First-principles data

r²SCAN run on K4Na2TeO6 (#14) finished: elastic constant C44 = 27.9 GPa, elastic constant C55 = 30.6 GPa, elastic constant C66 = 32.2 GPa, elastic constant C15 = 3.1 GPa, elastic constant C25 = -5.2 GPa, elastic constant C35 = 6.5 GPa
r²SCAN run on ZrIrPdZn intermetallic (#119) finished: elastic constant C11 = 233 GPa, elastic constant C12 = 157 GPa, elastic constant C13 = 164 GPa, elastic constant C33 = 262 GPa, elastic constant C44 = 86.6 GPa, elastic constant C66 = 111 GPa
r²SCAN run on ordered Hf1.5Zr0.5N (#12) finished: elastic constant C44 = 159 GPa, elastic constant C55 = 127 GPa, elastic constant C66 = 55.9 GPa, elastic constant C15 = 7.8 GPa, elastic constant C25 = 34.5 GPa, elastic constant C35 = -26.2 GPa
r²SCAN run on CrNiP2 (chromium nickel phosphide) (#26) finished: elastic constant C44 = 130 GPa, elastic constant C55 = 118 GPa, elastic constant C66 = 109 GPa